{"formula": "low-cristobalite SiO2(101) surface with 4.9 F per 100 Å²", "case": "etch step (*O)3SiF + H2O(g) → (*O)2SiF(OH) + *OH (H2O breaking the Si-O back bond), 1.63 nm² slab model", "xc": "rev-vdW-DF2//r²SCAN+rVV10", "remark": "not checked against measurements", "adsorption energy before reaction (negative if bound) [eV]": -0.27, "reaction energy (from the separated reactants to the product) [eV]": 0.42, "reaction energy (from the separated reactants to the product, at the best site found) [eV]": -0.09}
{"formula": "monoclinic HfO2", "sg": "P21/c", "case": "C on O's site, charge +3, spin 1/2, on the O site with 3 Hf at a mean 2.08 Å, about C1 symmetry, nucleus: O with 4 Hf at 2.07 to 2.30 Å, 4.16 Å from the atom with the most spin", "xc": "DD-PBE0 on HSE06 geometries", "isotropic ¹⁷O hyperfine coupling a [MHz]": -6.02, "axial ¹⁷O hyperfine coupling b (A∥ = a + 2b) [MHz]": -2.09, "quadrupole coupling eQVzz/h of ¹⁷O [MHz]": 0.79, "net spin on the atom (in its Voronoi cell) [electrons]": 0.013}
{"formula": "CH3C(CH3)CHC(CH3)CH3(ads) on Ru(10-11)", "xc": "optB88-vdW//rev-vdW-DF2", "remark": "the same calculation in rev-vdW-DF2 missed its lab check", "formation energy (against CH4(g) and H2(g)) [eV]": 3.82}
{"formula": "amorphous InGaZnO4 of low density (4.75 g/cm³)", "case": "O atom (bonded to 1 Ga and 2 Zn at 1.83 to 2.02 Å), defect-free, quenched sample 5", "xc": "r²SCAN", "remark": "such values missed their lab check; a learned potential made the glass", "quadrupole coupling C_Q of ¹⁷O [MHz]": 5.25, "field-gradient asymmetry η": 0.39}
{"formula": "the gas-phase dissociative electron attachment e⁻ + Sn(OH)(dmamp) → Sn(dmamp)⁻ (rearranged) + OH", "case": "dmamp: 1-dimethylamino-2-methyl-2-propoxo", "xc": "ωB97M-V//ωB97X-D3(BJ)", "remark": "not checked against measurements", "thermochemical threshold energy at 0 K [eV]": 3.78}
{"formula": "hcp cobalt metal", "sg": "P6_3/mmc", "case": "Ge_Co", "xc": "RPBE", "remark": "this method missed its lab check", "lowest principal value of the elastic dipole (positive if it expands the crystal) [eV]": 2.7, "middle principal value of the elastic dipole (positive if it expands the crystal) [eV]": 2.7, "highest principal value of the elastic dipole (positive if it expands the crystal) [eV]": 2.8}
{"formula": "an adlayer of PF3 on Ni/Si-terminated NiSi(111)", "case": "1.16 nm² cell", "xc": "rev-vdW-DF2", "work function (3.5 per nm²) [eV]": 5.28, "mean Bader charge per adsorbate (3.5 per nm²) [e]": -0.09, "work function (4.3 per nm²) [eV]": 5.11, "mean Bader charge per adsorbate (4.3 per nm²) [e]": -0.11, "work function (5.2 per nm²) [eV]": 4.66, "mean Bader charge per adsorbate (5.2 per nm²) [e]": -0.10}
{"formula": "clean (110) facet of W", "case": "reaction Hf(NMe2)4 → Hf(NMe2)3* + NMe2* (Hf(NMe2)4 = tetrakis(dimethylamido)hafnium) at a full inhibitor layer of acetic acid (bound by AcOH → C2H3O2* + ½ H2; 7.4 per nm²), less one molecule per cell,, supercell area 1.48 nm², p_gas = 10 Pa", "xc": "transition-state theory on optB88-vdW//r²SCAN+rVV10", "remark": "not checked against measurements; from a constrained structure, not a true saddle; the inhibitors move aside, over an unknown barrier; with estimated vibrations", "log10 of the rate constant of the reaction from the adsorbed state in s⁻¹ (250 °C)": -30.6}